First-principles data

In experiments on unstrained AlN (hexagonal, P63mc), the band gap is 6.0 eV. wurtzite AlN (P63mc) (on the lattice of GaN) was studied in r2SCAN meta-GGA, where its computed minimum direct energy gap equals 4.129 eV.
Within r2SCAN meta-GGA, Sr2TaSnO6 (P4/mmm) is found to have an electronic density of states near the Fermi level (within about 0.2 eV) of 0.117 states/eV per atom.
MnAg (Pm-3m) was studied in DFT-LDA (remark: not the ground state), where its bulk modulus equals 118 GPa.
SnSi2O6 (C2/c) (+1% biaxial strain in the (100) plane, other dimensions held) was studied in rigid-ion Morse (force field), where its E_strained − E_unstrained equals 2.434 meV atom⁻¹ and its ⟨σ_∥⟩ (tension positive) equals 3.132 GPa.
SrBaZr2O6 (P4/mmm) (+1.5% uniaxial strain along [100], other dimensions held) was studied in DFT (PBEsol), where its E_strained − E_unstrained equals 2.931 meV atom⁻¹ and its uniaxial stress (+ tensile, − compressive) equals 4.607 GPa.
Within DFT (PBE), antiperovskite Co3InN is found to have a mean atomic volume of 11 Å^3/atom.
Within revPBE+D3(BJ), In3GaSe3S (P3m1) is found to have a m_e* of 0.10 mₑ.
Within DFT (PBE), BaPbTi2O6 (Pmm2) (-1.5% biaxial strain in the (100) plane) is found to have an E_strained − E_unstrained of 2.362 meV atom⁻¹ and a ⟨σ_∥⟩ (tension positive) of -1.874 GPa.
rhombohedral CsGeBr3 (+1.5% shear strain between [0001] and [11-20]) was studied in DFT-LDA (remark: doubtful: the result may have an error that comes from the set-up or the analysis), where its m_e* equals 0.12 mₑ.
Within DFT (PBEsol), C15 CaAl2 is found to have a polycrystalline longitudinal sound velocity of 6.925 km/s, a speed of sound (shear waves, polycrystal) of 4.254 km/s and a θ_D from the mean sound velocity of 507.2 K.
In the lab, BePd (Pm-3m) shows a density of 8.54 g/cm³ (X-ray density) and a = 2.819 Å (cubic). Within DFT (PBEsol), CsCl-type BePd is found to have a ρ of 8.747 g/cm3, a mean NN distance of 2.423 Å, an a of 2.798 Å and a Pd-site bond length averaged over the 8 nearest neighbours of 2.423 Å.
Within PET-OMat-S (machine-learned potential), Ni3In2 (R-3m) is found to have an elastic tensor component C44 of 36.95 GPa.
HfTi2VO8 (P2) (-0.8% biaxial strain in the (010) plane) was studied in DFT (PBEsol), where its computed band gap equals 0.0 eV.
In2AlNP2 (P3m1) (at 4.5 GPa) was studied in optB88-vdW, where its mean atomic volume equals 20 Å^3/atom.
Within PBE+D3, In2GaAl2Sb5 (R3m) (+1% uniaxial strain along [1-100]) is found to have a mean atomic volume of 32 Å^3/atom.
WTiMo2Se8 (Pmm2) was studied in rev-vdW-DF2, where its ρ equals 7.045 g/cm3, its mean NN distance equals 2.541 Å, its a equals 3.331 Å, its cell parameter along the b axis equals 12.87 Å, its c lattice constant equals 5.804 Å and its Se-site bond length averaged over the 3 nearest neighbours equals 2.548 Å.
Zr3Si3N8 (P-6) was studied in PET-OMAD-S (machine-learned potential), where its mean atomic volume equals 13 Å^3/atom.
Th2AsN2 (I4/mmm) (at 2 GPa) was studied in CHGNet 0.3.0 (machine-learned potential), where its mean atomic volume equals 20 Å^3/atom.
Within rigid-ion Morse (force field), ZrTi3O8 (P1) (-0.5% biaxial strain in the (001) plane) (remark: doubtful) is found to have an E_strained − E_unstrained of 0.543 meV atom⁻¹ and a ⟨σ_∥⟩ (tension positive) of -1.415 GPa.
Experiment gives GaP (F-43m) a band gap of 2.35 eV (zincblende, 0 K). Within HSE06@PBE, zinc-blende GaP (F-43m) is found to have a computed band gap of 2.2 eV.
ZrMo5N6 (C2/m) (+3% biaxial strain in the (010) plane, other dimensions held) was studied in PET-OMAD-S (machine-learned potential), where its E_strained − E_unstrained equals 42.25 meV atom⁻¹ and its ⟨σ_∥⟩ (tension positive) equals 20.70 GPa.
Within PBE+U, rutile-type NiF2 (remark: without LO-TO splitting) is found to have a highest Γ-point phonon frequency of 526 cm-1.
Within PBEsol+U, Zn2SeTe (P3m1) is found to have a directionally averaged hole effective mass (harmonic mean) of 0.272 mₑ, a Voigt–Reuss–Hill shear modulus of 25.69 GPa, a polycrystalline Young's modulus (Hill) of 66.85 GPa, an elastic tensor component C11 of 92.11 GPa and an elastic tensor component C12 of 41.06 GPa.
Within GFN1-xTB (tight binding), GaB3N2As2 (Cm) is found to have a mean atomic volume of 13 Å^3/atom.